At the r²SCAN+rVV10 level, Na1 O2 Ru1 (P-1, no. 2) (spin polarisation off) shows a calculated minimum direct band gap of 0.72 eV.

At the HSE06 level, Bi1 Ca2 F7 (I4/mmm, no. 139) shows a calculated minimum direct band gap of 6.40 eV, a volumetric mass density of 5.49 g/cm^3 and a formation energy with respect to competing phases of 103 meV atom⁻¹.